Simulation summary

Task: estimate the r2SCAN + a Boltzmann size-effect model result for hcp calcium ((0001) surface orientation, in-plane transport direction orthogonal to [112̄0], no grain boundaries, purely diffuse surface scattering) (remark: not checked against measurements).
Answer: electrical resistivity at T = 295 K for a square cross-section interconnect line with 5 nm width 41.8 μΩ cm, electrical resistivity at T = 295 K for a square cross-section interconnect line with 10 nm width 25.9 μΩ cm and electrical resistivity at T = 295 K for a square cross-section interconnect line with 20 nm width 17.5 μΩ cm

Q: What does BEEF-vdW on rev-vdW-DF2 geometries give for an ordered monolayer of the phosphonic acid C18H39O3P (R-PO(OH)2 → RPO3H* + ½ H2, R = octadecyl) on bare Au(111) (remark: not checked against measurements; without the herringbone reconstruction; a small difference, which magnifies errors)?
A: The reaction energy ΔE_r per molecule inserted into the monolayer (from 3.43 to 3.92 molecules/nm², negative if downhill) is -0.1 eV and the reaction energy ΔE_r per molecule inserted into the monolayer (from 3.92 to 4.58 molecules/nm², negative if downhill) is -0.9 eV.

Task: estimate the rev-vdW-DF2//r2SCAN+rVV10 result for the etch step (*N)2(*NH)SiCl + HF(g) + NH3(g) → (*N)2(*NH)SiF + HCl(g) + NH3(g) (HF replacing Cl, with NH3 as the proton's relay) on Cl/NH-terminated β-Si₃N₄(0001) (6.0 Cl/nm², 6.0 NH/nm²) (1.50 nm² surface cell) (remark: not checked against measurements).
Answer: ΔE_ads of the co-adsorbed reactant pair (negative if favorable) -0.93 eV and ΔE (separated reactants → separated products) -0.54 eV

Task: estimate the transition-state theory with Eckart tunneling on ωB97M-V//ωB97X-D3(BJ) result for the gas-phase ligand exchange MoH2Cp2 + AlCl3 → MoHCp2Cl + AlHCl2 (remark: not checked against measurements; the pair may be trapped as a complex).
Answer: log10 of the per-collision reaction probability at 100 °C in the high-pressure limit -11.2, log10 of the per-collision reaction probability at 200 °C in the high-pressure limit -9.0, log10 of the per-collision reaction probability at 300 °C in the high-pressure limit -8.2 and log10 of the per-collision reaction probability at 400 °C in the high-pressure limit -7.8

Task: estimate the optB88-vdW//rev-vdW-DF2 result for CH₃N(ads) → CH₃(ads) + N(ads) on Si-terminated NbSi₂(101̄2) (remark: not checked against measurements; the surface itself rearranges).
Answer: energy of reaction with all species adsorbed separately -0.36 eV

Q: What does r²SCAN give for an O atom (bonded to 3 In and 1 Zn; 3.56 Å from the defect) at an O vacancy holding two H (charge +2; as one H on metal and a hydroxyl; the missing O was bonded to 1 In and 3 Zn; nearest metals Zn at 1.9 Å, Zn at 1.9 Å, In at 2.4 Å, Zn at 2.5 Å and Zn at 3.0 Å) in amorphous InZnO_x (In/Zn = 1/3) (remark: such values missed their lab check; a learned potential made the glass)?
A: The ¹⁷O quadrupole coupling C_Q (eQV_zz/h) is -0.99 MHz and the asymmetry η_Q of the quadrupole coupling tensor is 0.65.

Q: What does ωB97X-D3(BJ) give for gaseous SnH3Cl⁺ (doublet, cation of: chlorotrihydridotin)?
A: The highest Hirshfeld-partitioned spin population at a single H center is 0.28 and the Cl Hirshfeld spin population is 0.51.

Q: What does ωB97M-V/SMD//B3LYP-D4 give for the first transition state in the aqueous oxidation of the Ge-Ge bond of Ge(GeH3)(OH)2-GeH3 (a cluster model of germanium) by ClO⁻ (3 further explicit waters, etchant at 1 mol/L, multistep oxidation; at this point: Ge-O forms)?
A: The Wiberg bond order (WBO) of the germanium–germanium bond to the leaving group is 0.93, the charge of the central Ge in Knizia's intrinsic atomic orbital scheme is 0.91 e, the IAO partial charge of the leaving germanium atom is 0.26 e and the Wiberg index for the partially formed Ge-O bond is 0.11.

Q: What does r2SCAN-D4//ωB97X-D3(BJ) give for gaseous SiMe2Cl (name: chlorodimethylsilicon) (remark: not checked against measurements)?
A: The IP_vert is 7.90 eV, the adiabatic ionization potential is 6.80 eV, the E(neutral) − E(anion) with both at the neutral equilibrium geometry is 0.57 eV and the vertical detachment energy of the anion is 1.97 eV.

Task: estimate the r2SCAN ΔSCF result for an In atom (neighbours O at 2.03, 2.15, 2.16, 2.31 and 2.36 Å; H at 1.82 Å; nearest metal Zn at 2.98 Å; 1.82 Å from the defect) at interstitial H (charge -1; as H on metal; nearest metals In at 1.8 Å, In at 2.6 Å, In at 2.7 Å, In at 3.0 Å and In at 3.1 Å) in amorphous InZnO_x (In/Zn = 5/1) (remark: not checked against measurements; a learned potential made the glass; usually not the lowest form at this charge; without the cell's charged background, about 0.2 eV higher per unit of positive charge).
Answer: ΔBE(In 3d) relative to the In mean in the defect-free film -0.55 eV

Q: What does PBEsol (partly with r2SCAN force constants) + T-matrix and Boltzmann transport give for C at the B position (CB) in zinc-blende boron nitride (1×10²⁰ cm⁻³ of defects in the +1 charge state, neglecting phonon-carrier scattering) (remark: the same calculation in r2SCAN missed its lab check on dopants that give free carriers; the defect's scattering is probably a little low)?
A: The lattice thermal conductivity reduction at 300 K is 6.0 % and the additional thermal resistivity at 300 K is 0.073 m K/kW.

Q: What does DD-RSH-CAM give for Ge on Se's site in γ-InSe in R3m (on the 3a site with 3 In neighbours at a mean 2.65 Å)?
A: The emission FWHM at 300 K for hole capture in charge state -1 is 0.26 eV.

Q: What does PW6B95-D3(BJ)//ωB97X-D3(BJ) give for the gas-phase protolysis MoOCl3 + HI → MoOCl2I + HCl (remark: the same calculation in ωB97M-V missed its lab check on activation energies)?
A: The 298 K activation enthalpy for the doublet channel measured from the separated-reactant asymptote is -9.3 kJ/mol.

Q: What does r2SCAN-D4//PBE0-D3(BJ) give for the gas-phase reaction AsH2(tBu) + HF → AsH2F + isobutane?
A: The reaction enthalpy ΔH_r at T = 298 K is -20.9 kJ/mol.

Task: estimate the RPBE//rev-vdW-DF2 result for *CCHCH₂CCCH₂CH₂CHO → *CCHCH₂CCCH₂CH₂CO + *H over Ru(0001).
Answer: intrinsic activation energy of the surface step, from the adsorbed reactant 0.29 eV

Q: What does GGA-PBEsol give for interstitial H in Rh in Fm-3m (in the lowest form on its migration path) (remark: this method missed its lab check)?
A: The diagonal component of the isotropic elastic dipole tensor, P_11 = P_22 = P_33 (positive for lattice expansion) is 4.5 eV.

Task: estimate the PBEsol on HSE06 geometries result for P on Si's site next to a vacancy of Si in 4H-SiC in P63mc (4H polytype, charge 0, spin 3/2, on the hexagonal site of Si and the quasi-cubic site of Si, about Cs symmetry, nucleus: Si with 4 C at 1.83 to 1.92 Å, 4.92 Å from the atom with the most spin, mean of 2 alike).
Answer: integrated spin magnetization in the atom's Voronoi volume 0.013 electrons

Q: What does PBEsol on HSE06 geometries give for a vacancy of Ge next to a vacancy of Ge in diamond-cubic Ge in Fd-3m (at the measured lattice, charge -3, spin 1/2, about C1 symmetry, nucleus: Ge with 3 Ge at 2.49 to 2.52 Å, with the most spin) (remark: probably depends on the cell's size; sensitive to the k-mesh)?
A: The integrated spin magnetization in the atom's Voronoi volume is 0.078 electrons.

Task: estimate the PBE0-D3(BJ) result for gaseous CoCp2 (remark: a ground state's spin is unsure).
Answer: molecular dipole moment 0.00 D, energy of the highest occupied molecular orbital -4.39 eV, calculated E_LUMO − E_HOMO 3.19 eV, ZPVE 439.0 kJ/mol, standard molar entropy at 298 K 394 J/(mol K) and ω of the strongest IR band (harmonic) 801 cm⁻¹

Task: estimate the B3LYP-D4/C-PCM with no outer waters result for [Au(S₂O₃)₂]3− in water (linear, singlet, ligand bound by 2 S; ligand, in any protonation state: thiosulfate).
Answer: largest harmonic wavenumber 1121 cm⁻¹

Task: estimate the harmonic transition-state theory on rev-vdW-DF2 result for the reaction N2* → 2 N* on Si-terminated ZrSi2(021) (axes c < a < b) (remark: this method missed its lab check on barriers).
Answer: log10 of the forward rate constant in s⁻¹ at 200 °C 1.8, log10 of the forward rate constant in s⁻¹ at 300 °C 3.5, log10 of the forward rate constant in s⁻¹ at 400 °C 4.6, log10(k_rev/s⁻¹) at 300 °C, per site at unit coverages -13.7 and reactive sticking coefficient at 300 °C (log10) -8.9

Q: What does r2SCAN+rVV10 give for wurtzite GaN with Zn on 8.33% of the cation sites and Ta on 4.17% of the cation sites (stress-free, one quasi-random Ga42Zn4Ta2N48 cell, uniform polarization reversal through the layered hexagonal structure) (remark: not checked against measurements)?
A: The polarisation switching barrier is 415.3 meV per formula unit, the total energy change on polarization reversal with the dopant configuration frozen is 2.2 meV per formula unit and the P_s = ΔP/2 along the c axis is 132.2 μC/cm2.

Q: What does GGA-PBEsol give for the Σ35 (513)[11-2] symmetric tilt grain boundary in fluorite NiSi2 (remark: not checked against measurements; a lower structure may exist)?
A: The γ_GB is 0.906 J m⁻².

Task: estimate the r2SCAN-D4//ωB97X-D3(BJ) result for the gas-phase dissociation Hf(OMe)3(SMe) → Hf(OMe)3 + SMe (remark: not checked against measurements).
Answer: dissociation energy at 0 K 3.76 eV

Task: estimate the r2SCAN with a full core hole result for an O atom (neighbours Ga at 1.79 Å (which has 4 O), In at 2.05 Å (5 O), Zn at 2.09 Å (5 O)) in amorphous InGaZnO₄ (pristine structure from quench run 1, 1 eV line broadening, absolute energy scale set by the measured peak of ZnO) (remark: not checked against measurements; a learned potential made the glass).
Answer: cross section at the 1st of 3 maxima in the O K-edge NEXAFS spectrum 0.94 Mb, O K-edge absorption cross section at the 2nd of 3 peaks 0.72 Mb and photoabsorption cross-section σ at the 3rd of 3 O K-edge peaks 0.40 Mb

Q: What does PBE0-D3(BJ)/SMD//B3LYP-D4 give for the aqueous cleavage of the Si-Sn bond of SiF3-SnH3 (a cluster model of SiGeSn) by HF (3 further explicit waters, etchant at 1 mol/L, an alternative to the lowest path found, associative path) (remark: this method missed its lab check)?
A: The Gibbs free energy barrier at 25 °C (largest rise from the reactants or any preceding minimum) is 65.0 kJ/mol.

Q: What does PBEsol ΔSCF on r2SCAN+rVV10 geometries give for a surface Si atom (bonded to O and 2 Si, and to O of the adsorbate; 1.5 Å below the adsorbate-free surface's top heavy atom) beside reacted MoO2Cl2 (inserted into a surface Si-Si bond) on Si(100)-(2×1) with every dimer capped by one OH and one H, the OH groups aligned on one side of the row (adsorbed at an areal density of 0.85/nm²) (remark: its lab check passed, but had no case like this; other products may be lower)?
A: The Si 2p3/2 XPS peak position on a binding-energy scale zeroed at the adsorbate-free surface's vacuum level and calibrated with one measured line is 105.28 eV and the ΔE_B(Si 2p3/2) relative to the substrate line is 1.57 eV.

Task: estimate the RPBE//r2SCAN+rVV10 result for the ligand transfer F* + AlCl3 → Cl* + AlFCl2, which hands Cl to a top Hf atom (originally bonded to 5 F and 3 O) on HfO₂(1̄11) (monoclinic, fluorinated surface, 18.3 F/nm²) (1.31 nm² surface cell) (remark: not checked against measurements; the starting site has a lower form; the surface is metastable, as it has a lower form).
Answer: adsorption energy of the unreacted molecule (negative = exothermic) -0.03 eV

Q: What does LAK give for Ti₂CS in P6₃/mmc, hexagonal (r2SCAN-relaxed structure)?
A: The Fermi velocity averaged over the Fermi surface is 4.49 ×10⁵ m/s.

Q: What does r2SCAN+rVV10//rev-vdW-DF2 give for an adlayer of CHC on N-terminated ε-TaN(10-11) (1.12 nm² cell) (remark: not checked against measurements)?
A: The E_form per adsorbate (mean, 7.1 nm⁻², reference states CH₄(g), H₂(g)) is 3.38 eV.

Q: What does r²SCAN give for the 18 non-hydroxyl O atoms (those within 4 Å of the defect) at an O vacancy holding two H (charge +2; as one H on metal and a hydroxyl; the missing O was bonded to 1 In and 2 Ga; nearest metals Ga at 1.6 Å, In at 2.1 Å, Ga at 2.7 Å, Ga at 3.0 Å and In at 3.2 Å) in amorphous InGaO_x (In/Ga = 1/1) (remark: not checked against measurements; a learned potential made the glass; without the cell's charged background, about 0.2 eV higher per unit of positive charge)?
A: The mean initial-state ΔE_B(O 1s) relative to the same atoms with no defect is 0.13 eV.

Q: What does ωB97M-V/C-PCM//B3LYP-D4 give for the aqueous cleavage of the Ge-Ge bond of GeF3-GeH3 (a cluster model of germanium) by F⁻ (3 further explicit waters, etchant at 1 mol/L, associative path) (remark: this method missed its lab check; the change with temperature is unreliable; ωB97M-V's barriers for Ge and SiGe are far above those from measured etch rates)?
A: The lg(k/s⁻¹) per bond from Eyring theory at 80 °C and c(etchant) = 1 mol/L is -8.2.